formula, space group, system, functional, remark, ¹⁷⁷Hf isotropic hyperfine parameter a_iso [MHz], axial part (A∥ − A_iso)/2 of the ¹⁷⁷Hf hyperfine tensor [MHz]
monoclinic HfO2, P21/c, "Hg on Hf's site, charge -1, spin 1/2, about C1 symmetry, nucleus: Hf with 7 O at 2.05 to 2.26 Å, 2.08 Å from the atom with the most spin", HSE, the isotropic part lacks core polarization, -15.6, 1.26